DFT results

gas-phase dissociation SiMe2(iPr) → SiMe(iPr) + CH3 by ωB97M-V//ωB97X-D3(BJ) (remark: not checked against measurements) -> BDE at 0 K 2.61 eV
one Re atom on free-standing monolayer 1H-WSe2 with one W vacancy by r2SCAN+rVV10 (remark: this method missed its lab check; a second code binds it more weakly) -> E_sheet + E_free atom − E_sheet+atom at the most stable site 11.95 eV
gas-phase ion-pair formation e⁻ + GaMe2(NHMe) → GaMe(NHMe)⁺ + CH3⁻ + e⁻ by ωB97M-V//ωB97X-D3(BJ) (remark: not checked against measurements) -> thermochemical reaction threshold ΔE(0 K) 9.37 eV
Σ29 (520)[001] symmetric tilt grain boundary in CsCl-type IrAl by DFT (PBEsol) (remark: not checked against measurements) -> work of separation (W_sep) 3.75 J/m^2
(0001) face of beta-Si3N4 carrying 6.0 NH2 sites and 6.0 NH sites per nm², band of the skeletal bend at N bonded to two C and Hf (mixed with the skeletal bend at Hf bonded to five N; 3 modes per cell) at the reacting site after the step N-H* + Hf(NEtMe)4 → N-Hf(NEtMe)3* + HNEtMe, 1.5 nm² cell by DFT (PBEsol) (remark: not checked against measurements; the product may have lower forms; rough, from few k-points) -> in-plane IR intensity per cell (x + y) 140 km/mol
hydroxylated monoclinic ZrO2(-111), with 4.5 bridging OH per nm², reaction RuCpEt(CO)2 → Ru(C5H5)Et(CO)* + CO (RuCpEt(CO)2 = dicarbonyl(cyclopentadienyl)(ethyl)ruthenium), 1.33 nm² cell by r2SCAN+rVV10 -> Ru–O separation at the saddle point for the bond that forms 2.66 Å, Ru–C separation at the saddle point for the bond that breaks 2.39 Å, lower limit on the imaginary-mode wavenumber at the TS 140 cm-1
reaction SiCl2(CO)(g) + e⁻ → SiCl(CO)⁺(g) + Cl⁻(g) + e⁻ by PBE0-D3(BJ)//ωB97X-D3(BJ) (remark: not checked against measurements) -> thermochemical reaction threshold ΔE(0 K) 7.83 eV
wurtzite GaN, N-on-Ga antisite (N_Ga), net spin 0 μB at charge 0 and 1 μB at charge -1, in a metastable form at charge 0 by DD-r2SCAN (remark: such values missed their lab check) -> emission linewidth at 0 K for electron capture by the 0 charge state 0.37 eV, spectral width of the emission at T = 0 K (h⁺ capture, initial q = -1) 0.45 eV
cubic Rh in Fm-3m, in tension along [100], other stresses relaxed by r2SCAN meta-GGA (remark: run without spin, though a magnetic state lies lower at the highest stress) -> true stress at 1% elongation 3.27 GPa, true stress at 2.5% elongation 7.99 GPa, true stress at 5% elongation 15.2 GPa, true stress at 7.5% elongation 21.5 GPa, true stress at 10% elongation 26.7 GPa
amorphous mixed oxide of indium, gallium and zinc in the atomic proportions 5:1:3, Zn atom (bonded to 4 O; 3.85 Å from the defect) at interstitial H (charge -1; as H on metal; nearest metals In at 1.8 Å, In at 2.1 Å, Zn at 2.3 Å, In at 3.2 Å and In at 3.3 Å) by r2SCAN meta-GGA (remark: such values missed their lab check; a learned potential made the glass; usually not the lowest form at this charge; includes a lasting rearrangement of the glass; the sign means little, as η is near 1) -> ⁶⁷Zn quadrupolar coupling constant C_Q -41.8 MHz, asymmetry parameter of the nuclear quadrupole interaction 0.93
a-HfO2 (6.7 OH/nm²), reaction [C4H10O3P]H* + Ru(EtCp)2 → [C4H10O3P]Ru(EtCp)* + EtCpH (Ru(EtCp)2 = bis(ethylcyclopentadienyl)ruthenium) at a full inhibitor layer of butylphosphonic acid (bound by BuPO3H2 + OH* → PC4H10O3* + H2O; 3.3 per nm²), 1.19 nm² cell, gas at 10 Pa by transition-state theory on rev-vdW-DF2//r2SCAN+rVV10 (remark: not checked against measurements; from a constrained structure, not a true saddle; one patch of a glass that a learned potential made; with estimated vibrations) -> Arrhenius activation energy Ea with the adsorbed state as initial state, T = 250 °C 2.75 eV, common logarithm of the forward reaction rate coefficient (per second, from the adsorbed state) at 250 °C -14.0, log10 of the reverse rate constant in s⁻¹ at 250 °C 3.9, log10 of the reactive sticking coefficient at 250 °C -26.5
*Al(CH3)2Cl2 → *Al(CH3)2Cl + *Cl on Al3Ti(110) (Al-terminated) by rev-vdW-DF2 (remark: this method puts whole depositions too far uphill; an adsorbate has partly split) -> ΔrE for separately adsorbed species 0.13 eV
bare TiN(100) slab, reaction RuO4 → RuO3* + O* at a full inhibitor layer of ethanol (bound by EtOH → C2H5O* + ½ H2; 6.7 per nm²), 1.78 nm² cell, gas at 10 Pa by transition-state theory on rev-vdW-DF2//r2SCAN+rVV10 (remark: not checked against measurements; a higher saddle may lie on the way; a surface atom is drawn up, over an unknown barrier; from a constrained structure, not a true saddle; with estimated vibrations) -> log10 of the reverse rate constant in s⁻¹ at 250 °C 5.4, log10 of the reactive sticking coefficient at 250 °C 0.0
electron-attachment-induced cleavage of vapor-phase BHCl into neutral BCl and the atomic hydrogen anion by ωB97M-V//ωB97X-D3(BJ) (remark: not checked against measurements) -> thermochemical reaction threshold ΔE(0 K) 1.84 eV
wurtzite Al0.75Sc0.25N with 2.08% In on the cation sublattice, stress-free, one quasi-random Al35Sc12InN48 cell, uniform polarization reversal through the layered hexagonal structure by r2SCAN meta-GGA (remark: the same calculation in r2SCAN+rVV10 missed its lab check; real films switch at far lower fields) -> Ec,int from the path's maximum slope, forward direction 19.4 MV/cm, intrinsic Ec from the steepest slope of the path (backward) 18.4 MV/cm
isolated Ru adatom on Cu(111) covered with 0.25 ML of N by RPBE (remark: not checked against measurements; the adatom is metastable, as it's lower once it enters or rearranges the surface; it may sink or react before it hops; the added element's arrangement is assumed) -> minimum activation energy for surface diffusion by hopping 2.176 eV
one Sr atom on free-standing monolayer h-BN with a single N vacancy, where it lands from above by r2SCAN+rVV10 (remark: this method missed its lab check) -> z − z_mid, with z_mid the mid-plane of the sheet 2.48 Å
alpha-quartz SiO2 in P3221, complex formed by F in an interstitial position and N incorporated on the O sublattice (F_i–N_O), in its lowest form at each charge by DD-r2SCAN (remark: the supercell may bias an open shell's anisotropy; not checked against measurements) -> minimum eigenvalue of the elastic dipole tensor P(q = +1), electron chemical potential at the VBM (positive for a defect that expands the host) -0.1 eV, middle of the three eigenvalues of the elastic dipole P, charge state q = +1, Fermi level pinned at the VBM, P > 0 for expansion 2.3 eV, P1 in the +1 charge state for EF = Ev (elastic dipole principal values ordered P1 ≥ P2 ≥ P3, positive for dilatation of the crystal) 3.5 eV
pristine Mo(110), bis(tert-butylimido)bis(dimethylamido)molybdenum adsorbed on a full inhibitor layer of bis(dimethylamino)dimethylsilane (bound by SiMe2(NMe2)2 → SiC6H17N2* + ½ H2; 2.0 per nm²), less one molecule per cell,, 1.54 nm² cell by rev-vdW-DF2//r2SCAN+rVV10 (remark: not checked against measurements; the inhibitors move aside, over an unknown barrier) -> E_ads of the molecule (negative = bound) -1.11 eV
cubic C in Fd-3m, shear displacement of 1/2[1-10] across the (111) slip plane, in the shuffle set, under 2% tensile biaxial strain in the plane by LDA on r2SCAN geometries (remark: not checked against measurements) -> unstable stacking energy, atoms relaxed only perpendicular to the fault plane 9931 mJ/m²
single Ru atom inserted into an amorphous SiCN:H network with 39 at.% H, charge +1, mean over cells' lowest sites by r2SCAN meta-GGA (remark: this method missed its lab check; the glass is a bond-switching model) -> dNN of Ru 1.65 Å
polar orthorhombic (Pca21) HfO2 with Ti on 6.25% of the cation sites, (001) film at +2% biaxial strain, one quasi-random Hf30Ti2O64 cell by r2SCAN+rVV10 (remark: not checked against measurements) -> calculated E_gap (counting any defect levels) 3.42 eV
the reaction Mo(CH3NCH2)(N(CH3)2)* → Mo(N(CH3)2)* + CH3NCH2* on Si-terminated hexagonal MoSi2(10-11) by rev-vdW-DF2 (remark: this method puts whole depositions too far uphill) -> ΔrE for separately adsorbed species -0.33 eV
process GeOF(g) + e⁻ → GeO(g) + F⁺(g) + 2e⁻ by PBE0-D3(BJ)//ωB97X-D3(BJ) (remark: not checked against measurements) -> thermochemical reaction threshold ΔE(0 K) 20.12 eV